DFT results

IGZO (space group R3m), gallium-site chromium (Cr_{Ga}), ordered host, defect charge +1, spin moment 2 μ_B per defect, carrier scattering of phonons omitted, defect density 1E20/cm³, 300 K, single-mode RTA
functional: r2SCAN + T-matrix and Boltzmann transport
remark: this method missed its lab check on dopants that give free carriers; the defect's scattering is probably a little low; leaves out scattering by the defect's spin or reorientation; the real, disordered material conducts heat much less well
phonon frequency at 50% cumulative lattice thermal conductivity: 1.7 THz
mean free path below which phonons carry 50% of the heat: 190 nm